Calculated properties

GLLB-SC predicts that an isolated sheet of TiS3 (P2_1/m) (1L) has a theoretical E_g (direct) of 0.812 eV. In experiments on bulk TiS3 (P21/m), the band gap is 1.3 eV.

DFT-PBE predicts that the (110) surface of rock-salt LuSe (Fm-3m) (11.9 Å film) has an E_vac − E_F of 3.30 eV.

PET-OMAD-S (machine-learned potential) predicts that WZrMo2Se8 (Pmm2) (remark: doubtful: it includes the strain energy of another functional's geometry) has a formation enthalpy of -0.75 eV per atom.

DFT-PBE predicts that a cadmium-on-gallium substitution (4-fold site) in Ga2Al2N3As (P3m1) (substituted fraction x = 1/8) has an average DOS within approximately ±0.4 eV of the Fermi level of 0.080 states/eV per atom.